amorphous SiO2 on amorphous InGaZnO4 (model 2), Si atom (bonded to 4 O at 1.59 to 1.68 Å; 2.8 Å from the defect's centre; 3.6 Å into the amorphous SiO2 from the interface) at an O vacancy (charge +2; 2.9 Å into the amorphous SiO2 from the interface) in a stack; HSE06 ΔSCF (remark: atoms' shifts narrowly missed their lab check; one small model of the interface; includes a wider rearrangement of the stack; atoms move off their sites; the frozen core made Si's shifts 12% too large in test molecules); core-level Si 2p binding-energy shift (relative to the same atom without the defect): 0.64 eV